Simulation summary

Calculations on an O atom (bonded to 1 In and 2 Ga; 3.63 Å from the defect) at an O vacancy (charge +2; the missing O was bonded to 3 Ga; nearest metals Ga at 1.9 Å, Ga at 1.9 Å, Ga at 2.4 Å, Zn at 2.7 Å and Zn at 3.1 Å) in amorphous InGaZnO_x (In/Ga/Zn molar ratio 1/3/2) with r2SCAN (remark: such values missed their lab check; a learned potential made the glass) yield a ¹⁷O C_Q of 4.23 MHz and an EFG asymmetry parameter η of 0.73.
With PBE0-D3(BJ)//ωB97X-D3(BJ), we obtain for the gas-phase dissociative electron attachment e⁻ + Mg(SMe)2 → Mg(SMe) + SMe⁻ (remark: not checked against measurements) a 0 K thermochemical limit for the reaction of 1.35 eV.
With ωB97M-V/SMD//B3LYP-D4 with no outer waters, we obtain for the reaction [TaO(OH)$_3$(H$_2$O)$_2$] + C$_4$H$_6$O$_6$ ⇌ [Ta(C$_4$H$_4$O$_6$)(OH)$_3$(H$_2$O)] + 2 H$_2$O in aqueous solution (ligand, in any protonation state: L-tartrate) (remark: not checked against measurements, and ωB97M-V/SMD's mean absolute error on binding constants is 8.1 log units) a logarithm of the equilibrium constant (log_10 K) at 25 °C of 12.5 and a standard reaction Gibbs energy at 25 °C of -71.2 kJ/mol.
Calculations on a Zn atom (bonded to 4 O; 4.00 Å from the defect) at an O vacancy (charge 0; the missing O was bonded to 1 In, 1 Ga and 1 Zn; nearest metals Zn at 1.6 Å, Ga at 1.8 Å, In at 2.5 Å, Zn at 2.6 Å and In at 3.1 Å) in low-density a-InGaZnO$_4$ (ρ = 5.24 g/cm³) with r2SCAN (remark: such values missed their lab check; a learned potential made the glass; the sign means little, as η is near 1) yield a C_Q(⁶⁷Zn) of -23.0 MHz and an EFG asymmetry parameter η of 0.92.
With PW6B95-D3(BJ)//ωB97X-D3(BJ), we obtain for the gas-phase ligand exchange WOF4 + Al(CH3)3 → WO(CH3)F3 + Al(CH3)2F (remark: not checked against measurements) a 298 K enthalpy of the transition structure for elementary step 2 of 2 on the singlet PES relative to infinitely separated reactants of -48.6 kJ/mol.
With r2SCAN on r2SCAN+rVV10 geometries, we obtain for a C atom (in C8H11O2Si; bonded to H and 2 C; one of 5 alike) of the adsorbed product of the step O-H* + SiPh(OMe)3 → O-SiPh(OMe)2* + MeOH on α-cristobalite SiO$_2$(101) surface with 4.9 single silanol groups per nm² (coverage 0.61 per nm²) (remark: the product may have lower forms) a ground-state Bader charge of C of -0.03 e, a final-state Bader charge of C, including the core-hole charge of -1.25 e, an adsorbate Bader electron gain in the core-hole state (overstates charge transfer) of 0.06 and an initial-state C 1s CLS range over like atoms (max − min) of 0.29 eV.
Calculations on e + SbCl$_2$(SH) → Cl + SbCl(SH)+ + 2e (dissociative ionization, gas phase) with r2SCAN-D4//ωB97X-D3(BJ) (remark: not checked against measurements) yield a 0 K thermochemical limit for the reaction of 11.13 eV.
Calculations on the gas-phase reaction InCl2(NMe2) → InHCl2 + MeN=CH2 with ωB97M(2)//PBE0-D3(BJ) (remark: not checked against measurements) yield a ΔH$_{rxn}$ at 298 K of 97.4 kJ/mol.
With r2SCAN with spin–orbit coupling + Boltzmann transport with a constant relaxation time, we obtain for hexagonal Zr$_5$InPb$_3$ (space group #193) (r2SCAN structure) (remark: the same calculation in r2SCAN missed its lab check on Hall coefficients for a constant mean free path; so anisotropic that a polycrystal's value can lie far from the mean) an ordinary Hall coefficient for B ∥ a and ω$_{cτ}$ ≪ 1 at 295 K (R$_H$ < 0 for electrons) of -2.86 ×10⁻¹⁰ m³/C, a low-field ordinary Hall coefficient R$_H$ at 295 K for B ∥ c of 1.08 ×10⁻¹⁰ m³/C and a direction-averaged ordinary low-field Hall coefficient R$_H$ at 295 K (negative for electrons) of -1.55 ×10⁻¹⁰ m³/C.
With r2SCAN, we obtain for a free-standing (111) nanofilm (thickness 1.33 nm) of cubic Ir (space group #225) (6 atomic layers, 300 K, current along [10-1]) (remark: not checked against measurements) a G$_{ball}$/W (ΔE$_F$ = -0.2 eV) of 32.0 G₀/nm, a G$_{ball}$/W (ΔE$_F$ = -0.1 eV) of 31.3 G₀/nm, a G$_{ball}$/W (ΔE$_F$ = +0.1 eV) of 31.4 G₀/nm and a G$_{ball}$/W (ΔE$_F$ = +0.2 eV) of 29.7 G₀/nm.
With HISS, we obtain for a Ga dangling bond (backed by three N) near the interface of SiO2 on the polar faces of GaN (0.7 Å into the GaN from interface 1, the Ga face, (0001), of GaN against SiO2, total charge 0, reaction: Ga-H + HF → Ga-F + H2) (remark: one path at one site in one model; the H2 is bound to the site; an end point may not be fully relaxed; the path dips below its end; not checked against measurements) a final-state energy minus the summed energies of the separate neutral passivated site and gas-phase HF molecule of -0.75 eV.
Calculations on the aqueous conversion of [WO(HO2)(H2O2)(O2)(OH)] (roughly pentagonal bipyramidal, singlet, ligand bound by 3 O and 2 OH, protonated at O and coordinated O ×2) to [WO(H2O2)(O2)2(H2O)] (pentagonal bipyramidal, singlet, ligand bound by 4 O and 1 OH, protonated at O and coordinated O) (balanced by liquid water; ligand, in any protonation state: peroxide) with PBE0-D3(BJ)/SMD//B3LYP-D4 with no outer waters (remark: not checked against measurements) yield a standard Gibbs energy change (ΔG°, 25 °C) of 8.6 kJ/mol.